{"formula": "AgMo6Rh", "sg": "#200", "xc": "BEEF-vdW", "average DOS within approximately ±0.2 eV of the Fermi level [states/eV per atom]": 1.219}
{"formula": "Fe2PSiSr", "sg": "#107", "xc": "r2SCAN+rVV10", "average DOS within approximately ±0.2 eV of the Fermi level [states/eV per atom]": 0.674}
{"formula": "C2GaGeZr4", "sg": "#187", "xc": "AM05", "average DOS within approximately ±0.2 eV of the Fermi level [states/eV per atom]": 0.333}
{"formula": "VTiWSi6", "sg": "P2", "case": "on the lattice of ZrTiWSi6", "xc": "GGA-PBEsol", "average DOS within approximately ±0.2 eV of the Fermi level [states/eV per atom]": 0.437}